| compound | symmetry | functional | theoretical smallest valence-to-conduction band separation at the same k-point [eV] |
|---|---|---|---|
| Sc3SbO7 | C222_1, #20 | HSE06 | 5.38 |